First-principles data

amorphous Ga-Zn oxide (Ga:Zn = 5:1), O atom (of a hydroxyl; neighbours Ga at 1.99 Å (which has 5 O), Zn at 2.07 Å (5 O), Zn at 2.16 Å (3 O); H at 0.973 Å; 0.97 Å from the defect) at interstitial H (charge -1; as a hydroxyl; nearest metals Zn at 2.5 Å, Ga at 2.5 Å, Zn at 2.6 Å, Ga at 2.8 Å and Ga at 3.0 Å)
functional: r2SCAN ΔSCF
remark: a learned potential made the glass; metals trap two of the electrons; without the cell's charged background, about 0.2 eV higher per unit of positive charge
O 1s core-level binding energy shift relative to the O average in the defect-free film: 0.97 eV

hydroxylated hexagonal La2O3(0001), with 10.0 OH per nm², O atom (in C3H8AlO2; bonded to H and Al; accepting an H bond from O) of the adsorbed product of the step O-AlMe(OiPr)* + H2O → O-Al(OH)(OiPr)* + CH4 (earlier: AlMe2(OiPr) monomer binds at O-H and loses Me as CH4), coverage 0.83 per nm²
functional: r2SCAN ΔSCF on r2SCAN+rVV10 geometries
remark: its lab check passed, but had no case like this; one of several forms of this termination; the surface is metastable, as it has a lower form; the substrate's O line converged slowly; the product may have lower forms; a little less sure, as it converged slowly
XPS chemical shift of O 1s from the substrate component: 3.70 eV
final-state contribution to the O 1s core-level shift relative to the substrate peak: 2.30 eV

amorphous SiO₂ capped with amorphous Al₂O₃, O atom (bonded to 3 Al at 1.74 to 1.85 Å; 4.5 Å from the defect's centre; 5.3 Å into the amorphous Al2O3 from the interface) at an O vacancy (charge 0; 3.7 Å into the amorphous Al2O3 from the interface) in a stack
functional: r2SCAN ΔSCF on HSE06 geometries
remark: atoms' shifts narrowly missed their lab check; one small model of the interface
O 1s BE shift (reference: mean peak position inside the amorphous Al₂O₃, defect absent): -0.17 eV

amorphous Ga₂O₃, O atom (neighbours Ga at 1.85 Å (which has 4 O), Ga at 1.87 Å (4 O), Ga at 1.95 Å (5 O); 3.12 Å from the defect) at an O vacancy (charge 0; the missing O was bonded to 3 Ga; nearest metals Ga at 1.6 Å, Ga at 1.7 Å, Ga at 1.8 Å, Ga at 3.2 Å and Ga at 3.4 Å)
functional: LAK ΔSCF on r2SCAN geometries
remark: not checked against measurements; a learned potential made the glass
O 1s core-level binding energy shift relative to the O average in the defect-free film: 0.01 eV

a-InGaZnO (In:Ga:Zn = 2:3:1), O atom (neighbours In at 2.05 Å (which has 5 O), In at 2.08 Å (6 O), In at 2.13 Å (6 O)), sample 5, generated by quenching, no defect introduced
functional: HSE06 ΔSCF on r2SCAN geometries
remark: not checked against measurements; a learned potential made the glass
O 1s core-level binding energy shift relative to the O average in the defect-free film: -0.83 eV

amorphous InGaZnO₄ capped with amorphous SiO₂, O atom (bonded to 1 S at 1.53 Å and 1 Ga at 1.92 Å with an angle of 131°; bonded to the added S; 3.4 Å into the amorphous InGaZnO4 from the interface) at an O vacancy with added S (charge +6; 2.8 Å into the amorphous InGaZnO4 from the interface) in a stack
functional: HSE06 ΔSCF
remark: atoms' shifts narrowly missed their lab check; one small model of the interface; includes a wider rearrangement of the stack; an unsure alignment; atoms move off their sites; the passivant doesn't stay bonded at the defect
O 1s BE shift (reference: mean peak position inside the amorphous InGaZnO₄, defect absent): 2.62 eV

a-InZnO (In:Zn = 2:1), hydroxyl's O at an O vacancy holding two H (charge +2)
functional: LAK ΔSCF on r2SCAN geometries
remark: a learned potential made the glass; without the cell's charged background, about 0.2 eV higher per unit of positive charge; some sites include a lasting rearrangement of the glass
mean O 1s core-level binding-energy shift over 8 sites (relative to the O mean in the defect-free film): 1.68 eV
lowest of 8 site-resolved oxygen 1s binding-energy shifts, with the oxygen mean in the defect-free film taken as zero: 1.29 eV
Eb(O 1s, highest of 8 sites) − Eb(O 1s, defect-free film mean): 2.24 eV

GaAs(110) (clean surface), O atom (bonded to Ru) of intact adsorbed RuO4, adsorbed at a surface density of 0.74 × 10¹⁴ per cm²
functional: PBEsol ΔSCF on r2SCAN+rVV10 geometries
remark: not checked against measurements; partly dissociated, with a bond stretched by over 18%; a bond of the surface opens; less sure, as electrons probably drifted into a level that the hole pulls down
EB(O 1s) − EB(O 1s, O bonded to Ru in RuO₄ gas): -3.88 eV

m-phase HfO₂(001) on an amorphous SiO₂ layer, O atom (bonded to 2 Si at 1.57 to 1.76 Å with an angle of 133°; 2.3 Å from the defect's centre; 5.0 Å into the amorphous SiO2 from the interface) at interstitial H (charge -1; 4.7 Å into the amorphous SiO2 from the interface) in a stack
functional: HSE06 ΔSCF
remark: atoms' shifts narrowly missed their lab check; one small model of the interface; includes this model's interface dipole
O 1s CLS vs. the average BE in the defect-free m-HfO₂ interior: -0.97 eV

a-InGaO (In:Ga = 1:1), O atom (neighbours Ga at 1.86 Å (which has 4 O), In at 2.09 Å (5 O), In at 2.12 Å (6 O)), sample 8, generated by quenching, no defect introduced
functional: r2SCAN ΔSCF
remark: not checked against measurements; a learned potential made the glass
O 1s core-level binding energy shift relative to the O average in the defect-free film: 0.04 eV

a-InGaZnO (In:Ga:Zn = 1:3:2), O atom (of a hydroxyl; neighbours Zn at 2.08 Å (which has 4 O), Zn at 2.08 Å (4 O), In at 2.17 Å (6 O); H at 0.987 Å; 0.99 Å from the defect) at interstitial H (charge +1; as a hydroxyl; nearest metals Zn at 2.5 Å, Zn at 2.5 Å, In at 2.6 Å, In at 2.7 Å and In at 2.8 Å)
functional: LAK ΔSCF on r2SCAN geometries
remark: a learned potential made the glass; without the cell's charged background, about 0.2 eV higher per unit of positive charge
O 1s core-level binding energy shift relative to the O average in the defect-free film: 1.79 eV

amorphous In-Ga oxide (In:Ga = 2:1), O atom (neighbours In at 2.00 Å (which has 5 O), In at 2.09 Å (5 O), In at 2.13 Å (6 O)), defect-free, quenched sample 7
functional: LAK ΔSCF on r2SCAN geometries
remark: not checked against measurements; a learned potential made the glass
O 1s core-level binding energy shift relative to the O average in the defect-free film: -0.54 eV